Q: What does r2SCAN+rVV10 give for CsAgNpS3 (Cmcm)?
A: The net magnetic moment μ is 0.5 μ_B/atom.